Al<sub>2</sub>HfO<sub>5</sub> (P2/m, no. 10) by r²SCAN => cell volume per atom 13 Å^3/atom